DFT results

Within DFT (r2SCAN), trigonal Y$_2$O$_2$Se (yttrium oxyselenide) (space group P$\bar{3}$m1) (uniaxially strained by -3% along [11$\bar{2}$0], zero transverse strain) is found to have an energy relative to the unstrained cell of 10.58 meV/atom and a uniaxial stress, positive in tension of -6.517 GPa.
Within CHGNet 0.3.0 (machine-learned potential), trigonal GaAl$_2$P$_2$As (space group P3m1) ((0001) plane strained biaxially by +1.5%) is found to have an energy relative to the unstrained cell of 2.210 meV/atom and a mean in-plane stress, positive in tension of 1.090 GPa.
Within HSEsol, trigonal Ni$_2$AgCuIn$_2$ (space group P3m1) ((11$\bar{2}$0) plane strained biaxially by -3%) (remark: doubtful) is found to have an energy relative to the unstrained cell of 18.18 meV/atom.
xenotime-type lutetium(III) phosphate (+1.5% uniaxial strain parallel to [001]) was studied in DFT (r2SCAN), where its energy relative to the unstrained cell equals 2.526 meV/atom and its uniaxial stress, positive in tension equals 4.635 GPa.
Within rVV10, trigonal Hf$_2$SnSSe$_5$ (space group P3m1) (+2.4% uniaxial strain parallel to [11$\bar{2}$0]) is found to have an energy relative to the unstrained cell of 4.467 meV/atom and a uniaxial stress, positive in tension of 2.272 GPa.
Within DFT (r2SCAN), trigonal Zr$_2$N$_2$S (space group P$\bar{3}$m1) (-0.8% uniaxial strain parallel to [0001]) is found to have an energy relative to the unstrained cell of 0.703 meV/atom and a uniaxial stress, positive in tension of -1.754 GPa.
tetragonal Cd$_2$SeTe (space group P$\bar{4}$m2) (uniaxially strained by -2.25% along [001], zero transverse strain) was studied in DFT (r2SCAN), where its energy relative to the unstrained cell equals 3.337 meV/atom and its uniaxial stress, positive in tension equals -1.292 GPa.
Within SevenNet-l3i5 (machine-learned potential), zinc blende cadmium(II) selenide (-1.5% uniaxial strain parallel to [110]) is found to have an energy relative to the unstrained cell of 0.840 meV/atom and a uniaxial stress, positive in tension of -0.598 GPa.